Simulation summary

Task: estimate the r²SCAN+rVV10 result for Tb(OH)2Br in P21/m, monoclinic (remark: 4f levels left out).
Answer: calculated smallest direct gap 4.40 eV

Task: estimate the r²SCAN+rVV10 result for La6C2N in C2/m.
Answer: elastic modulus c46 13.7 GPa

Q: What does r2SCAN give for ThIr2Ge2 in P4/nmm, tetragonal?
A: The electronic DOS at the Fermi energy is 0.55 per eV per atom.

Q: What does r2SCAN give for La2CuTiS5 in Cmc21, orthorhombic?
A: The zz component of the Cu electric-field-gradient tensor in its principal axis system is 4.84 ×10²¹ V/m², the EFG asymmetry parameter η at the Cu site is 0.25, the size of the Cu NMR quadrupolar coupling CQ is 25.8 MHz, the highest Cu NQR frequency is 13.0 MHz, the zz component of the Ti electric-field-gradient tensor in its principal axis system is 1.70 ×10²¹ V/m² and the EFG asymmetry parameter η at the Ti site is 0.10.

Task: estimate the r²SCAN+U result for CsSnMoF6 in Imma, orthorhombic.
Answer: distance to the convex hull 58 meV/atom, density 4.47 g/cc and formation energy E_f calculated with spin–orbit coupling (SOC) -2.697 eV atom⁻¹

Q: What does r²SCAN+rVV10 give for Ni(IO3)2·4H2O in P21/c, monoclinic?
A: The volume magnetization μ0M is 0.11 T.

Task: estimate the r²SCAN+rVV10 result for AuIrTe2 in R-3m, rhombohedral.
Answer: average Bader volume per Au atom 34.3 Å3, average Bader volume per Ir atom 20.2 Å3 and average Bader volume per Te atom 26.4 Å3

Task: estimate the r²SCAN+rVV10 result for LaBiSb in Cmce, orthorhombic.
Answer: 5d orbital population per La atom (occupied states) 2.1, 4f orbital population per La atom (occupied states) 0.2, EF-referenced center of mass of the occupied La 4f partial DOS -1.12 eV, 6s orbital population per Bi atom (occupied states) 1.7, EF-referenced center of mass of the occupied Bi 6s partial DOS -10.66 eV and 6p orbital population per Bi atom (occupied states) 3.2

Task: estimate the r2SCAN result for V2CrNi in P4/mmm, tetragonal.
Answer: Curie temperature 977 K, T_ord (mean field) 1500 K, paramagnetic Curie–Weiss temperature -2000 K and magnon bandwidth 641 meV

Task: estimate the r2SCAN result for BaSrSn in F-43m, cubic.
Answer: Pugh's ratio B/G 1.80, longitudinal wave speed cL 3.19 km s⁻¹, shear wave velocity 1.80 km s⁻¹, mean sound speed 2.00 km s⁻¹, Debye temperature TD 166 K and lower limit of lattice thermal conductivity 0.29 W/m-K

Task: estimate the r2SCAN result for Ca3Pd9GeB2 in P-3m1, trigonal.
Answer: absorption cross section per particle volume (C_abs/V) for a small sphere immersed in water, 400 to 700 nm 21 μm²/μm³ and absorption cross section per particle volume (C_abs/V) for a small sphere immersed in water, 700 to 1350 nm 6.6 μm²/μm³

Q: What does r2SCAN give for LaNiAuSn2 in P4/nmm, tetragonal?
A: The wavelength of the reflectance dip is 430 nm and the reflectance at the dip is 43 %.

Task: estimate the r²SCAN with spin–orbit coupling result for MgS in P63mc, hexagonal.
Answer: valence-band spin-splitting energy 0.00 meV and spin-orbit-induced spin splitting in the conduction band 0.00 meV

Q: What does r2SCAN give for MnFeCo6 in Amm2, orthorhombic?
A: The shear modulus is 107 GPa, the Young's modulus E is 270 GPa, the Poisson's ratio (μ) is 0.26, the density is 8.49 g/cc, the K is 191 GPa and the elastic anisotropy index Aᵁ is 0.89.

Q: What does r2SCAN give for Pd3Pt3In2 in Pmmm, orthorhombic?
A: The real part of the relative permittivity at 633 nm is -8.7 and the ε″(633 nm) is 28.

Q: What does r2SCAN give for Li2Ca5F12 in C2/m, monoclinic?
A: The electron effective mass is 0.64 m_e.

Task: estimate the r2SCAN result for Rh12GaB6 in Im-3, cubic.
Answer: 2p orbital population per B atom (occupied states) 2.3 and EF-referenced center of mass of the occupied B 2p partial DOS -5.52 eV

Task: estimate the r²SCAN+rVV10 result for C18H13Br3N2O in P-1, triclinic.
Answer: 2p orbital population per N atom (occupied states) 3.4, mean energy of the filled nitrogen 2p states measured from the valence band edge -4.75 eV, 4p orbital population per Br atom (occupied states) 5.1 and mean energy of the filled bromine 4p states measured from the valence band edge -2.21 eV

Q: What does r²SCAN+rVV10 give for Ba2SnBiAs in P21/m, monoclinic?
A: The 4p-projected local density of states at the Fermi level per eV per arsenic atom is 0.071.

Task: estimate the r²SCAN+rVV10 result for CsBeI3 in C2/m, monoclinic.
Answer: Pugh's ratio B/G 1.90, longitudinal wave speed cL 2.17 km s⁻¹, shear wave velocity 1.21 km s⁻¹, mean sound speed 1.34 km s⁻¹, Debye temperature TD 117 K and lower limit of lattice thermal conductivity 0.22 W/m-K

Q: What does r²SCAN+rVV10 give for GaH2Br5 in P1, triclinic?
A: The zz component of the Ga electric-field-gradient tensor in its principal axis system is 7.47 ×10²¹ V/m², the EFG asymmetry parameter η at the Ga site is 0.74, the size of the Ga NMR quadrupolar coupling CQ is 30.9 MHz and the highest Ga NQR frequency is 16.8 MHz.

Experiment gives As2Se3 (amorphous) a refractive index of 2.78 (at 8000 nm). Experiment gives As2Se3 (phase not stated) an electronic permittivity of 8.8 (along c, 300 K).
Task: estimate the r²SCAN+rVV10 shifted to the HSE06 gap result for As2Se3 in R-3m, rhombohedral.
Answer: refractive index in the long-wavelength limit 5.37, high-frequency dielectric constant 28.8, refractive index at 589 nm 6.03, Δn (long-wavelength limit) 0.640, birefringence at 589 nm 0.008 and direct optical absorption onset E_onset at 1 μm⁻¹ 0.98 eV

Task: estimate the r2SCAN result for Sc4Co3Ir in Pmmm, orthorhombic.
Answer: electronic DOS at the Fermi energy 0.25 per eV per atom

Q: What does r2SCAN give for Al2HfO5 in Cmcm, orthorhombic?
A: The energy separation between the two highest valence bands is 0.20 eV.